Calculated properties

[rVV10] TlInAsBr (Fmmm), +2% biaxial strain in the (100) plane (remark: doubtful: it includes the strain energy of another functional's geometry): energy relative to the unstrained structure = -7.314 meV/atom
[AM05] mercury zinc sulfide (Hg3Zn5S8) (#156), (0001)-plane biaxial strain: +3%, cell clamped out of plane: energy relative to the unstrained structure = 16.22 meV/atom, ⟨σ∥⟩ (tension positive) = 3.738 GPa